Simulation summary

Compound & Space group & Method & Result \\
\hline
CaTi2O4-type iron(II,III) oxide & - & r²SCAN+U & avg. on-site spring constant k of Fe 196 N/m; avg. on-site spring constant k of O 174 N/m \\
La$_{3}$Ga$_{5}$O$_{12}$ (lanthanum gallium garnet) & Ia$\bar{3}$d & r2SCAN meta-GGA & avg. on-site spring constant k of La 220 N/m; avg. on-site spring constant k of Ga 296 N/m; avg. on-site spring constant k of O 195 N/m \\
Li$_{6}$Gd(BO$_{3}$)$_{3}$ (lithium gadolinium borate) & P2$_{1}$/c & r2SCAN meta-GGA & avg. on-site spring constant k of Li 73 N/m; avg. on-site spring constant k of Gd 245 N/m; avg. on-site spring constant k of B 635 N/m; avg. on-site spring constant k of O 314 N/m \\
Fe$_{3}$B$_{7}$O$_{14}$ & Cc & r²SCAN+U & avg. on-site spring constant k of Fe 191 N/m; avg. on-site spring constant k of B 551 N/m; avg. on-site spring constant k of O 412 N/m \\
Li$_{2}$C$_{2}$N$_{8}$·2H$_{2}$O & P$\bar{1}$ & r²SCAN+rVV10 & avg. on-site spring constant k of Li 79 N/m; avg. on-site spring constant k of C 846 N/m; avg. on-site spring constant k of O 519 N/m; avg. on-site spring constant k of N 610 N/m; avg. on-site spring constant k of H 238 N/m \\
Zn2CoTeO6 & C2/c & r²SCAN+U & avg. on-site spring constant k of Zn 177 N/m; avg. on-site spring constant k of Co 182 N/m; avg. on-site spring constant k of Te 713 N/m; avg. on-site spring constant k of O 234 N/m \\
Sr$_{5}$BaTe$_{6}$ & C2/m & r²SCAN+rVV10 & avg. on-site spring constant k of Ba 71 N/m; avg. on-site spring constant k of Sr 60 N/m; avg. on-site spring constant k of Te 65 N/m \\
Al$_{3}$LaSrO$_{7}$ & Cmm2 & r2SCAN meta-GGA & avg. on-site spring constant k of Sr 115 N/m; avg. on-site spring constant k of La 187 N/m; avg. on-site spring constant k of Al 470 N/m; avg. on-site spring constant k of O 251 N/m \\